Computed values

When the aqueous species Ir(OH)2(H2O)4⁺ (singlet state, octahedral geometry) is calculated with ωB97M-V/SMD//B3LYP-D4 with no outer waters, the Wiberg bond order from Ir to hydroxide is 0.56, the lowest Wiberg bond order from Ir to water is 0.27 and the highest Wiberg bond order from Ir to water is 0.37.